First-principles data

We ran LAK on orthorhombic LaYGa2 (Amm2) and found that its ΔEf is -0.71 eV per atom.
We ran DFT-HSE06 on Al4BP5 (R3m) and found that its ΔEf is -0.51 eV per atom.
When monoclinic Sc3Tl2InTe6 (C2/m) is calculated with r2SCAN+rVV10, the ΔEf is -1.06 eV per atom.
When monoclinic AlIn2Se2S2 (C2/m) is calculated with DFT (LDA) (remark: doubtful: it includes the strain energy of another functional's geometry), the ΔEf is -0.65 eV per atom.
We ran PET-OMat-S (machine-learned potential) on NiCuSb2 (P-3m1) and found that its ΔEf is -0.15 eV per atom.
We ran MS2 on trigonal NbReSeTe3 (P3m1) (remark: doubtful: it includes the strain energy of another functional's geometry) and found that its ΔEf is -0.29 eV per atom.
When tetragonal La6Pb3O2 (I4/mmm) is calculated with DFT-HSE06, the ΔEf is -1.57 eV per atom.
We ran rSCAN on rhombohedral BaSnTe2 (R-3m) (remark: doubtful: it includes the strain energy of another functional's geometry) and found that its ΔEf is -1.11 eV per atom.